| Crystal | System | Theory | Remark | Core-level In 3d5/2 binding energy (from the vacuum level of the adsorbate-free surface, calibrated to one measured line) [eV] |
|---|---|---|---|---|
| bare a-InGaZnO4 surface | surface In atom (bonded to 3 O, and to N of the adsorbate; 0.7 Å below the adsorbate-free surface's top heavy atom) beside intact adsorbed SiH3(NiPr2), adsorbate coverage of 0.86 per nm² | r2SCAN ΔSCF on r2SCAN+rVV10 geometries | its lab check passed, but had no case like this; one small patch, and a learned potential made the glass; partly dissociated, with a bond stretched by over 18%; its calibration, in a metal, may not carry over; at best metastable, as a reacted form is lower; a bond of the surface opens | 451.00 |